Calculated properties

transition-state theory on HSE06-D3(BJ)//r2SCAN+rVV10 run on methyl-terminated amorphous SiO2 with residual OH (2.8 Si-CH3 and 1.4 OH per nm²), a model of SiOCH, 1,2,4-triazole adsorbed, 1.45 nm² periodic slab, gas held at 10 Pa (remark: not checked against measurements; one patch of a glass that a learned potential made; the slab may have a lower form) finished: log10(θ) at adsorption-desorption equilibrium for the intact molecule, 250 °C, reactions ignored = -3.7